Calculated properties

| Compound | Symmetry | Case | Theory | Remark | Result |
|---|---|---|---|---|---|
| Zr4VCN4 | Cm | point defect Ti_{Zr} (site 4 of 4), on 1 of 12 sublattice sites | DFT-HSE06 | - | density of states within about 0.4 eV of the Fermi level 0.279 states/eV per atom |
| RuCo3Si8 | Fmmm | point defect Ni_{Co} (site 2 of 2), on 1 of 6 sublattice sites | DFT (LDA) | - | density of states within about 0.4 eV of the Fermi level 0.397 states/eV per atom |
| Co5Te6 | R-3 | - | PBEsol+SOC | - | density of states within about 0.4 eV of the Fermi level 0.786 states/eV per atom |
| Pt5Se6Te4 | P-3m1 | point defect As_{Te} (site 2 of 2), on 1 of 12 sublattice sites | optB88-vdW | - | density of states within about 0.4 eV of the Fermi level 0.343 states/eV per atom |
| CaTi2O4 | Cmcm | - | vdW-DF-C09 | - | density of states within about 0.4 eV of the Fermi level 0.420 states/eV per atom |
| Y3Ag2Ga | P4/mmm | - | rev-vdW-DF2 | - | density of states within about 0.4 eV of the Fermi level 0.798 states/eV per atom |
| C15 RbBi2 | - | point defect Pb_{Bi}, on 1 of 16 sublattice sites | DFT-PBEsol | doubtful: the k-mesh, or the interpolation on it, may be too coarse | density of states within about 0.4 eV of the Fermi level 0.308 states/eV per atom |
| Ni3AuSb8 | R-3 | - | DFT-r2SCAN | - | density of states within about 0.4 eV of the Fermi level 0.346 states/eV per atom |
| ScRhIn5 | P4/mmm | - | DFT-r2SCAN | - | density of states within about 0.4 eV of the Fermi level 0.328 states/eV per atom |
| BaIrNiSi2 | I-4m2 | point defect Ru_{Ir}, on 1 of 5 sublattice sites | HISS | - | density of states within about 0.4 eV of the Fermi level 0.337 states/eV per atom |
| AuAg2In | I4/mmm | - | DFT-PBEsol | - | density of states within about 0.4 eV of the Fermi level 0.291 states/eV per atom |
| Ta5CdS12 | P3 | large pair separation | rVV10 | - | density of states within about 0.4 eV of the Fermi level 0.359 states/eV per atom |
| BaAuAl6 | P4/mmm | point defect Au_{Al} (q = 0) (5-fold site), supercell size: 32 atoms | r2SCAN+SOC | - | density of states within about 0.4 eV of the Fermi level 0.254 states/eV per atom |
| SrMg4Y3 | P4/mmm | point defect Li_{Mg}, on 1 of 16 sublattice sites | r2SCAN+SOC | - | density of states within about 0.4 eV of the Fermi level 0.939 states/eV per atom |
| MnPt3 | P6_3/mmc | point defect Cr_{Mn}, 16.7% Cr substitution | DFT-PBEsol | - | density of states within about 0.4 eV of the Fermi level 1.090 states/eV per atom; spin polarisation near the Fermi level 36.42 %; net spin moment of the cell 22.46 μB; largest spin moment on one atom 3.704 μB |
| Nb6RuIn | Pm-3 | point defect Nb_{Ru} (q = 0), supercell size: 32 atoms | MS-B86bl | - | density of states within about 0.4 eV of the Fermi level 0.741 states/eV per atom |
| FeNiMn12Pd2 | Amm2 | - | DFT-PBEsol | doubtful: the cells may be in different spin or electronic states, so their differences needn't come from the stated change | density of states within about 0.4 eV of the Fermi level 1.343 states/eV per atom; spin polarisation near the Fermi level 1.57 %; largest spin moment on one atom 1.853 μB; energy of mixing from FeMn6Pd and NiMn6Pd in the Pmm2 structure 2.461 meV/atom |
| Sc4SSe5 | C2/m | point defect Br_{Se} (site 1 of 3), on 1 of 15 sublattice sites | HSE12s | - | density of states within about 0.4 eV of the Fermi level 0.066 states/eV per atom |
| Co4B3 | C2/c | point defect Co_{B} (q = 0) (9-fold site), supercell size: 42 atoms | DFT-HSE06 | doubtful: the cells may be in different spin or electronic states, so their differences needn't come from the stated change | density of states within about 0.4 eV of the Fermi level 0.148 states/eV per atom; spin polarisation near the Fermi level 46.01 %; net spin moment of the cell 34 μB; largest spin moment on one atom 1.904 μB |
| ZrCr6P4 | P-6m2 | - | v2-sregTM | - | density of states within about 0.4 eV of the Fermi level 1.032 states/eV per atom |
| MgCu5 | F-43m | point defect Va_{Cu} (q = 0) (6-fold site), supercell size: 48 atoms | HSE12 | - | density of states within about 0.4 eV of the Fermi level 0.253 states/eV per atom |
| Mg15AgSi8 | Cm | - | WC | - | density of states within about 0.4 eV of the Fermi level 0.254 states/eV per atom |
| L12 Fe3Ga | - | point defect Ti_{Ga}, 11.1% Ti substitution | DFT-r2SCAN | doubtful | density of states within about 0.4 eV of the Fermi level 0.534 states/eV per atom; spin polarisation near the Fermi level -46.65 %; net spin moment of the cell 64.8 μB; largest spin moment on one atom 2.625 μB |
| NbRuFePt | Pmmm | point defect Ru_{Nb} (q = 0), supercell size: 32 atoms | DFT-PBEsol | - | density of states within about 0.4 eV of the Fermi level 0.927 states/eV per atom; spin polarisation near the Fermi level -9.93 %; net spin moment of the cell 13.98 μB; largest spin moment on one atom 2.027 μB |